{"formula": "amorphous Si3N4 surface with 4.3 NH2 nm⁻² and 4.3 NH nm⁻²", "case": "methoxytrimethylsilane adsorbed, slab cell with a surface area of 1.16 nm²", "xc": "r²SCAN+rVV10", "remark": "one patch of a glass that a learned potential made; the slab has a lower form", "change in the cell's dipole moment on adsorption (positive if its positive end points outward) [e Å]": 0.12, "vibrational zero-point term in the adsorption energy [eV]": 0.04, "harmonic-limit adsorption entropy at 250 °C, 1 bar [J/(mol K)]": -177}
{"formula": "bond scission of adsorbed CH2NH2 that gives CHNH2* and H* on nickel (111)", "xc": "r²SCAN+rVV10//rev-vdW-DF2", "remark": "the same calculation in rev-vdW-DF2 missed its lab check", "activation barrier relative to the adsorbed reactant [eV]": 0.54}
{"formula": "oxygen atom at a regular site near the amorphous HfO2/amorphous In2O3 interface", "case": "1.6 Å into the amorphous In2O3 from interface 2, total charge +1, reaction: O-H → H on another O, sought towards the channel's middle", "xc": "r²SCAN + transition-state theory with a kT/h prefactor", "remark": "one path at one site in one model; the reactants have a lower arrangement; not checked against measurements", "log10 kf (kf in s⁻¹, ZPE-corrected) at 125 °C": 10.3, "log10 kf (kf in s⁻¹, ZPE-corrected) at 400 °C": 11.6}
{"formula": "amorphous TiO2 film surface with an areal OH density of 4.1/nm²", "case": "butylphosphonic acid adsorbed, slab cell with a surface area of 1.46 nm²", "xc": "transition-state theory on r²SCAN+rVV10", "remark": "not checked against measurements; one patch of a glass that a learned potential made", "molecular desorption activation energy from the local Arrhenius slope at 250 °C [eV]": 2.12, "log10(A_des / s⁻¹) for molecular desorption at 250 °C": 21.1, "log10 of the rate coefficient for molecular desorption in s⁻¹ at 150 °C": -4.1, "log10 of the rate coefficient for molecular desorption in s⁻¹ at 250 °C": 0.7, "log10 of the rate coefficient for molecular desorption in s⁻¹ at 350 °C": 4.0, "log10 of the rate coefficient for molecular desorption in s⁻¹ at 450 °C": 6.3}
{"formula": "monoclinic zirconium dioxide", "sg": "P21/c, No. 14", "case": "oxygen-site carbon, charge -1, spin 1/2, on the O site with 4 Zr at a mean 2.21 Å, about C1 symmetry, nucleus: Zr with 6 O at 2.07 to 2.32 Å and 1 C at 2.19 Å, 2.19 Å from the atom with the most spin", "xc": "DD-PBE0 on HSE06 geometries", "remark": "this charge is never the stable one; the isotropic part lacks core polarization", "⁹¹Zr anisotropic hyperfine coupling constant b (A∥ = a + 2b) [MHz]": -7.33}
{"formula": "a shorted capacitor of tetragonal (P4mm) BaTiO3 (001) between RuO2-ended SrRuO3(001) electrodes", "case": "9 cation planes thick, ending in BaO, cubic perovskite SrRuO3 strained to fit the film, abrupt single-domain model, polarity named as it started", "xc": "r²SCAN+rVV10", "remark": "not checked against measurements; the film is so thin that its interfaces distort its middle; the film lost most of its polarization as it relaxed", "through-thickness electric field in the film (positive along P, negative against it) [MV/cm]": -0.4}
{"formula": "ZnO (P63mc) with Be on 6.25% of the Zn sites (2.6×10²¹ cm⁻³)", "case": "periodic array of neutral dopants, at the undoped r2SCAN lattice, no spin-orbit coupling", "xc": "TASK on r²SCAN geometries", "remark": "not checked against measurements", "host-core-aligned shift of the valence band maximum (VBM) with doping [eV]": -0.073, "spectral weight retained by the valence band edge [%]": 87, "Be share of the VB edge [%]": 0.0, "shift of the conduction band minimum on doping, referenced to the host atomic cores [eV]": 0.047, "CBM spectral weight [%]": 99, "Be contribution to the conduction band minimum [%]": 1.7}
{"formula": "HF-facilitated water attack on cluster-modeled SiO2 (Si(OH)2F-OSi(OH)3) with Si-O bond rupture in an aqueous medium", "case": "3 additional explicit water molecules, 1 M etchant, associative mechanism", "xc": "LC-ωPBE-D3(BJ)/SMD//B3LYP-D4", "remark": "this method missed its lab check", "Gibbs energy change ΔG for forming the prereaction complex from the separated reactants at 25 °C [kJ/mol]": 18.1, "Gibbs free energy change for forming the intermediate adduct from the separated reactants at 25 °C [kJ/mol]": 46.8, "Gibbs free energy of TS2 (Si–O bond cleavage with 3 H transfers) relative to the separated reactants at 25 °C [kJ/mol]": 77.8, "Gibbs free energy of the product complex relative to the separated reactants at 25 °C [kJ/mol]": 29.1}
{"formula": "amorphous In-Ga oxide (In:Ga = 1:1)", "case": "O atom (bonded to 2 Ga; 3.69 Å from the defect) at an O vacancy (charge 0; the missing O was bonded to 3 In; nearest metals In at 1.8 Å, In at 2.0 Å, In at 2.0 Å, Ga at 3.2 Å and In at 3.6 Å)", "xc": "HSE06 on r²SCAN geometries", "remark": "such values missed their lab check; a learned potential made the glass", "nuclear quadrupole coupling constant C_Q of ¹⁷O [MHz]": -5.82}
{"formula": "single Mo atom adsorbed on Ag(111)", "case": "adsorption only, no surface reaction", "xc": "r²SCAN+rVV10", "remark": "this method missed its lab check", "binding energy relative to the free atom (positive = bound) [eV]": 1.94}
{"formula": "amorphous HfO2 film surface with an areal OH density of 6.7/nm²", "case": "reaction O-[C4H12NSi]* + Hf(NEtMe)4 → O-Hf(NEtMe)3* + [C4H12NSi]NEtMe (Hf(NEtMe)4 = tetrakis(ethylmethylamido)hafnium) at a full inhibitor layer of bis(dimethylamino)dimethylsilane (bound by SiMe2(NMe2)2 + H* → SiC4H12N* + C2H7N; 1.7 per nm²), less one molecule per cell,, slab cell with a surface area of 1.19 nm²", "xc": "optB88-vdW//r²SCAN+rVV10", "remark": "not checked against measurements; from a constrained structure, not a true saddle; one patch of a glass that a learned potential made", "ETS − E(separated reactants) [eV]": -0.38}
{"formula": "gaseous BMe3(OH2)⁺", "case": "doublet, cation of: aquatrimethylboron", "xc": "ωB97X-D3(BJ)", "zero-point energy correction [eV]": 3.770}
{"formula": "amorphous indium gallium zinc oxide (In:Ga:Zn = 1:3:2 in atomic ratio) with interstitial hydrogen", "case": "mean over O sites coordinated by 2 Ga and 2 Zn", "xc": "DFT (r2SCAN)", "remark": "a learned potential made the glass; not checked against measurements", "ΔE relative to the O-site average, q = +1 [eV]": 0.20}
{"formula": "breakdown of Ir(CH2CHCH2)(CH2CCH2) already adsorbed on iridium (111) into Ir(CH2CHCH2)* and CH2CCH2*", "xc": "harmonic transition-state theory on r²SCAN+rVV10//rev-vdW-DF2", "remark": "the same calculation in rev-vdW-DF2 missed its lab check on barriers", "log10(kf/s⁻¹) at 200 °C": 9.8, "log10(kf/s⁻¹) at 300 °C": 10.4, "log10(kf/s⁻¹) at 400 °C": 10.9, "log10 kb (s⁻¹ per site, unit coverages) at 300 °C": 9.7}
{"formula": "MoO(OH)Cl2 adsorbed on Mo(111)", "xc": "rev-vdW-DF2", "remark": "some starts fell apart, so it may be short-lived", "Bader charge on the adsorbate (net) [e]": -1.94, "work-function difference between the surface with and without the adsorbate, one adsorbate per 1.2 nm² [eV]": 0.00, "top harmonic vibrational frequency of the adsorbed species [cm⁻¹]": 3603}
{"formula": "Si-N cleavage reaction in silicon nitride wet etching by aqueous OH⁻ (model cluster Si(NH2)F2-NHSiH3)", "case": "3 additional explicit water molecules, 1 M etchant, associative mechanism", "xc": "r²SCAN-D4/SMD//B3LYP-D4", "remark": "this method missed its lab check; ωB97M-V's Si-N barriers are far below those from measured etch rates", "Gibbs free energy barrier at 25 °C (largest rise from the reactants or any preceding minimum) [kJ/mol]": 47.7, "log10 of the per-bond transition state theory rate in s⁻¹ at 25 °C in 1 M etchant": 4.4}
{"formula": "HfO2/SiO2/Si0.5Ge0.5(001) (channel strained to Si)", "case": "Si atom (bonded to 1 H at 1.49 Å, 2 Si at 2.37 to 2.43 Å and 1 Ge at 2.41 Å; 0.5 Å into the Si0.5Ge0.5 from the Si0.5Ge0.5/SiO2 interface at the channel's upper face) in a stack", "xc": "hybrid DFT (HSE06)", "remark": "one small model of the interface; the alloy is an ordered stand-in", "net charge on Si from ground-state IAO population analysis [e]": 0.09}
{"formula": "V interstitial in a-Ru50Ta50", "case": "atom relaxed after insertion at the largest voids, unweighted mean over sites", "xc": "PBEsol on r²SCAN geometries", "remark": "the same calculation in r2SCAN missed its lab check; a learned potential made the glass; single hops understate the barrier to diffusion", "lowest barrier for a single hop [eV]": 1.29}
{"formula": "low-density amorphous InGaZnO4 (4.75 g/cm³)", "case": "Zn atom (bonded to 4 O; 2.99 Å from the defect) at interstitial H (charge +1; as a hydroxyl; nearest metals In at 2.6 Å, In at 2.6 Å, Zn at 2.8 Å, In at 2.8 Å and Zn at 3.0 Å)", "xc": "DFT (r2SCAN)", "remark": "not checked against measurements; a learned potential made the glass; without the cell's charged background, about 0.2 eV higher per unit of positive charge; with the core hole its sign may differ", "initial-state Zn 1s core-level binding energy shift relative to the Zn average in the defect-free film [eV]": 0.16, "change in the atom's initial-state Zn 1s binding energy on introducing the defect [eV]": 0.13}
{"formula": "the reaction cyclo[CH2CH2CHCHCH]* → CpH* + H* on Al/Ir-terminated IrAl(110)", "xc": "rev-vdW-DF2", "remark": "not checked against measurements", "ΔrE for separately adsorbed species [eV]": -0.64}
{"formula": "the reaction BF* → B* + F* on Rh(211)", "xc": "rev-vdW-DF2", "TS B···F distance (bond cleavage) [angstrom]": 2.36, "abs(ν_imag) at the TS, rigid slab [cm⁻¹]": 155, "q_ads(TS), net Bader charge [e]": -0.29, "ZPE difference between transition state and initial state [eV]": -0.03}
{"formula": "a-InZnO (In:Zn = 1:1)", "case": "O atom (neighbours Zn at 1.96 Å (which has 4 O), In at 2.08 Å (6 O), In at 2.17 Å (5 O), Zn at 2.31 Å (5 O); 2.68 Å from the defect) at an O vacancy (charge 0; the missing O was bonded to 2 In and 1 Zn; nearest metals In at 1.7 Å, Zn at 1.7 Å, In at 1.8 Å, Zn at 3.4 Å and Zn at 3.5 Å), 1 eV broadening, energies calibrated against the measured ZnO peak", "xc": "LAK with a full core hole on r²SCAN geometries", "remark": "such values missed their lab check; a learned potential made the glass", "oxygen K-edge photoabsorption onset (defined by σ reaching 0.25 Mb) [eV]": 530.96, "O K-edge XAS centroid (528–548 eV) [eV]": 538.27, "oxygen K-edge absorption peak energy (1st of 4 peaks) [eV]": 532.9, "energy of the 2nd of 4 maxima in the oxygen K-edge X-ray absorption spectrum [eV]": 534.9, "E_peak (O K-edge absorption, peak 3 of 4) [eV]": 537.0, "E_peak (O K-edge XAS, peak 4 of 4) [eV]": 542.9}
{"formula": "vanadium", "sg": "Im-3m, No. 229", "case": "C trapped at a vacancy", "xc": "PBEsol on rescaled r²SCAN geometries", "remark": "not checked against measurements; run without spin, though r2SCAN would give the crystal moments", "log10 of the vacancy concentration per host atom required to trap 50% of the C at 100 °C": -6.2, "log10 of the vacancy concentration per host atom required to trap 50% of the C at 400 °C": -3.8, "log10 of the vacancy concentration per host atom required to trap 50% of the C at 800 °C": -2.8}
{"formula": "Si(001)/SiO2/HfO2 stack", "case": "Si atom (bonded to 3 O at 1.63 to 1.66 Å and 1 Si at 2.39 Å; 1.3 Å from the defect's centre; 2.5 Å into the amorphous SiO2 from the Si/SiO2 interface at the channel's lower face) at an O vacancy (charge 0; 2.2 Å into the amorphous SiO2 from the Si/SiO2 interface at the channel's lower face) in a stack", "xc": "r²SCAN ΔSCF on HSE06 geometries", "remark": "atoms' shifts narrowly missed their lab check; one small model of the interface; the frozen core made Si's shifts 12% too large in test molecules; includes this model's interface dipole", "Si 2p binding energy minus its mean over interior atoms of the silicon without the defect [eV]": 2.19}
{"formula": "Ru(0001) (clean surface)", "case": "(2,4-dimethylpentadienyl)(ethylcyclopentadienyl)ruthenium adsorbed on a full inhibitor layer of pyridine (bound by pyridine → pyridine*; 2.5 per nm²), slab cell with a surface area of 1.57 nm²", "xc": "rev-vdW-DF2//r²SCAN+rVV10", "remark": "not checked against measurements", "molecular E_ads, negative for exothermic adsorption [eV]": -0.75}
{"formula": "bare NiAl(110) surface", "case": "reaction Hf(NMe2)4 → Hf(NMe2)3* + NMe2* (Hf(NMe2)4 = tetrakis(dimethylamido)hafnium), 0.92 nm² surface unit cell, gas-phase pressure of 10 Pa", "xc": "transition-state theory on r²SCAN+rVV10", "remark": "this method missed its lab check on sticking probabilities; crowded by its periodic images; the product can fall back, so it assumes a further step that takes 1 s; the saddle may be that of another motion", "log10 of the net rate per site in s⁻¹ at 150 °C, ignoring competing reactions": -6.9, "log10 of the net rate per site in s⁻¹ at 250 °C, ignoring competing reactions": -5.6, "log10 of the net rate per site in s⁻¹ at 350 °C, ignoring competing reactions": -5.6, "log10 of the net rate per site in s⁻¹ at 450 °C, ignoring competing reactions": -7.5}
{"formula": "the reaction CH2C* → CH2* + C* on Al-terminated Al3Ta(110)", "xc": "r²SCAN+rVV10//rev-vdW-DF2", "remark": "the same calculation in rev-vdW-DF2 missed its lab check", "activation barrier relative to the adsorbed reactant [eV]": 1.89}
{"formula": "gaseous NiCl(OH)⁻", "case": "doublet, anion of: chloro(hydroxo)nickel", "xc": "ωB97X-D3(BJ)", "zero-point energy correction [eV]": 0.353}
{"formula": "AlN(10-10), with one F on each top Al and one H on each top N, after replacing 2.2 N per nm² by 3 F each", "case": "reaction N(surface) + 3/2 F2(g) → 3 F(surface) + 1/2 N2(g), 0.93 nm² cell", "xc": "rev-vdW-DF2//r²SCAN+rVV10", "remark": "not checked against measurements; a rebuilt layer, which a real surface needn't reach", "integral reaction energy at this coverage, averaged from zero coverage [eV]": -9.52}
{"formula": "niobium mononitride", "sg": "P-6m2, No. 187", "case": "silicon diffusing by the vacancy mechanism, replacing nitrogen, with a nitrogen-site vacancy as its partner", "xc": "DFT (r2SCAN)", "net Bader charge of the Si atom in the transition state [e]": -0.24, "μ(Si) at the transition state [Bohr magnetons]": 0.02, "defect relaxation volume in the saddle-point configuration [Å³]": 12.9, "shortest Si-N interatomic distance at the saddle point [angstrom]": 2.06, "shortest Si-Nb interatomic distance at the saddle point [angstrom]": 2.33}
{"formula": "gas-phase reaction ZrF4(CO)⁻ → ZrF3(CO)⁻ + F", "xc": "ωB97M-V//ωB97X-D3(BJ)", "remark": "not checked against measurements", "0 K dissociation energy [eV]": 5.99}
{"formula": "(0001)-oriented wurtzite Al0.67Sc0.33N between shorted (111)-oriented aluminum electrodes", "case": "8 cation planes thick, ordered alloy with zigzag chains of the rarer cation, fcc Al strained to fit the film, abrupt single-domain model, with 2/3 N added for each outermost cation at its top interface, polarized away from the top interface", "xc": "r²SCAN+rVV10", "remark": "the same calculation in HSE06 missed its lab check; an electrode reconstructed", "Φn (P pointing away from the interface) [eV]": 0.97, "electron Schottky barrier height with polarization pointing toward the interface [eV]": 1.05, "hole barrier Φh at the interface with negative bound polarization charge [eV]": 2.32, "hole Schottky barrier height with polarization pointing toward the interface [eV]": 2.23}